crystal; symmetry; case; measured; method; remark; EA [eV]
ZnNi9O10; P-1; (110) surface, ending in ZnNi4O5 over Ni5O5, from the bulk band edges; -; HSE06; -; 1.50
C18H14CuN8; P-1; (010) surface, ending in N over C (out of CH), N, H, H, C, C, H (out of CH), C, C, CNH, H, C and C, from the bulk band edges; -; HSE06; -; 3.07
(121)-oriented VO surface; No. 59; VO-terminated, with VO beneath, from the bulk band edges; -; HSE06; -; -0.09
(010)-oriented Sn2H3CPO3Cl2 surface; No. 2; H-terminated, with H, HC and SnPOCl beneath, from the bulk band edges; -; HSE06; -; 1.88
(100)-oriented TiSiO4 surface; No. 216; terminated by a half-occupied layer of O, with Si beneath, from the bulk band edges; -; r2SCAN; -; 3.59
Ag2CdGeTe3Se; Cm; (010) surface, ending in CdGeTeSe over AgTe, from the bulk band edges; -; HSE06; -; 4.68
(01-11)-oriented Ca10P6O24Se surface; No. 147; terminated by a half-occupied layer of O, with a half-occupied layer of Ca, a half-occupied layer of O and O beneath, from the bulk band edges; -; r2SCAN; -; 0.75
(010)-oriented NbGd3O7 surface; No. 2; terminated by a half-occupied layer of O, with 2 O, O, Gd2Nb2, O, 2 O, 2 O and 2 O beneath, from the bulk band edges; -; r2SCAN; -; 3.36
(100)-oriented BaTe3 surface; No. 113; Te-terminated, with BaTe beneath, from the bulk band edges; -; HSE06; -; 4.17
In7GaO12; C2/c; (110) surface, ending in InO2 over In2O2, from the bulk band edges; -; HSE06; -; 4.25
(20-1)-oriented β-Ga2O3 surface; -; Ga-terminated, with O beneath, from the bulk band edges; Ga2O3 (C2/m): electron affinity 4 eV (approximate); r2SCAN; -; 5.29
HfSe2S; P21/m; (10-1) surface, ending in S over 2 Se, from the bulk band edges; -; r2SCAN+rVV10; -; 4.87
YSc3(BO3)4; R32; (01-12) surface, ending in half a plane of O over ScBO (out of YScB2O2), half a plane of O and O, from the bulk band edges; -; r2SCAN; -; 1.82
(310)-oriented skutterudite IrAs3 surface; -; As-terminated, with 2 Ir beneath, from the bulk band edges; -; HSE06; -; 3.76
(10-14)-oriented GeAs4Se7 surface; No. 164; Se-terminated, with Se and GeAs4Se3 beneath, from the bulk band edges; -; HSE06; -; 4.21
(001)-oriented ZnSrTeO5 surface; No. 15; terminated by a half-occupied layer of SrZnO, with 2 O beneath, from the bulk band edges; -; HSE06; -; 3.14
(001)-oriented Ca2O5S surface; No. 12; O-terminated, with OS beneath, from the bulk band edges; -; r2SCAN; -; 2.33
(001)-oriented MnBa3Sb2O9 surface; No. 15; terminated by a half-occupied layer of Mn, with O beneath, from the bulk band edges; -; r2SCAN+U; -; 1.54
La3NbO7; Cmcm; (101) surface, ending in half a plane of O over O and O, from the bulk band edges; -; r2SCAN; -; 2.64
(1-10)-oriented C12H24Br2FeN24O6 surface; No. 2; terminated by O (out of NO2), with H (out of 3 H), H, H (out of 3 H), Br (out of BrO), O (out of BrO), 2 H (out of 3 H), 2 H (out of 3 H), H, NO (out of NO2) and C2N beneath, from the bulk band edges; -; HSE06; -; 4.04
AlVO4; C2221; (110) surface, ending in O over AlVO2, from the bulk band edges; -; r2SCAN; -; 5.01
(001)-oriented tetragonal spinel Cr2CuO4 surface; -; Cr2O4-terminated, with Cu beneath, from the bulk band edges; -; HSE06; -; 3.83
(001)-oriented low-temperature orthorhombic CuLa2O4 surface; -; terminated by a half-occupied layer of O, with O beneath, from the bulk band edges; -; HSE06; -; 2.31
(10-10)-oriented SrAs2O6 surface; No. 193; terminated by 2 O, with As beneath, from the bulk band edges; -; r2SCAN; -; 4.71
(110)-oriented PdSe2 surface; No. 15; terminated by a half-occupied layer of Pd, with Se beneath, from the bulk band edges; PdSe2 (Pbca): electron affinity 4.35 eV (nanostructure, 10.5 nm thick nanosheet); r2SCAN; -; 5.05
LiRhF6; R-3; (01-12) surface, ending in F over 2 F, from the bulk band edges; -; r2SCAN; -; 8.34
Cs3Co(NO2)6; Fm-3; (100) surface, ending in half a plane of Cs over 2 O, from the bulk band edges; -; r2SCAN+U; -; 2.44
GdCu2O4; C2/c; (11-1) surface, ending in O over GdO, from the bulk band edges; -; r2SCAN; -; 4.39
(0001)-oriented Ba3Si6O12N2 surface; No. 147; terminated by a half-occupied layer of Ba, with Ba and 3 O beneath, from the bulk band edges; -; HSE06; -; -1.16
(0001)-oriented AgBaSb surface; No. 194; terminated by a half-occupied layer of Ba, with AgSb beneath, from the bulk band edges; -; r2SCAN+rVV10; The ionisation energy lies outside the usual range, so it may be wrong; 0.95
(01-12)-oriented TaIr3Ba4O12 surface; No. 166; Ba-terminated, with O beneath, from the bulk band edges; -; r2SCAN; -; 2.53
(011)-oriented WBaS4 surface; No. 14; S-terminated, with S, Ba, W and S beneath, from the bulk band edges; -; HSE06; -; 4.03